r2SCAN run on F occupying the oxygen site in amorphous 2:1:3 In-Ga-Zn oxide, Fermi level at the conduction band minimum, against ½F2 and ½O2 (remark: a learned potential made the glass; not checked against measurements; some of its traps are shallow in r2SCAN, and may ionise in a larger cell) finished: standard deviation of the formation energy over sites, charge state -1 = 0.38 eV
HSE06 run on O-site H (H_O) in a low-density amorphous InGaZnO4 model (5.53 g/cm³), Fermi level at the conduction band minimum, against ½O2 and ½H2 (remark: a learned potential made the glass; not checked against measurements; some of its traps are shallow in r2SCAN, and may ionise in a larger cell) finished: standard deviation of the formation energy over sites, charge state -1 = 0.48 eV
HSE06 run on Cl on O's site in amorphous In-Zn oxide (In:Zn = 5:1), Fermi level at the conduction band minimum, against ½Cl2 and ½O2 (remark: a learned potential made the glass; not checked against measurements; some sites trap no further electrons) finished: standard deviation of the formation energy over sites, charge state +1 = 0.25 eV
HSE06 (relaxed in HSE06) run on V_O defect in amorphous Ga2O3, Fermi level at the conduction band minimum, against ½O2 (remark: a learned potential made the glass; not checked against measurements) finished: standard deviation of the formation energy over sites, charge state +2 = 0.75 eV, standard deviation of the formation energy over sites, charge state 0 = 0.36 eV
DD-PBE0 run on H_O (one H on an O site) in amorphous In-Ga-Zn oxide with In:Ga:Zn = 2:1:1, Fermi level at the conduction band minimum, against ½O2 and ½H2 (remark: a learned potential made the glass; not checked against measurements; some of its traps are shallow in r2SCAN, and may ionise in a larger cell) finished: standard deviation of the formation energy over sites, charge state -1 = 0.51 eV
r2SCAN run on N occupying the oxygen site in amorphous 1:1:4 In-Ga-Zn oxide, Fermi level at the conduction band minimum, against ½N2 and ½O2 (remark: a learned potential made the glass; not checked against measurements, and a related check on crystals missed) finished: standard deviation of the formation energy over sites, charge state +1 = 0.27 eV, standard deviation of the formation energy over sites, charge state -1 = 0.30 eV
HSE06 run on N occupying the oxygen site in amorphous 2:1:2 In-Ga-Zn oxide, Fermi level at the conduction band minimum, against ½N2 and ½O2 (remark: a learned potential made the glass; not checked against measurements, and a related check on crystals missed; a single hole may be bound too weakly) finished: standard deviation of the formation energy over sites, charge state 0 = 0.14 eV
HSE06 run on interstitial Cl in amorphous In-Ga-Zn oxide (In:Ga:Zn = 1:3:2), Fermi level at the conduction band minimum, against ½Cl2 (remark: a learned potential made the glass; not checked against measurements) finished: standard deviation of the formation energy over sites, charge state -1 = 0.36 eV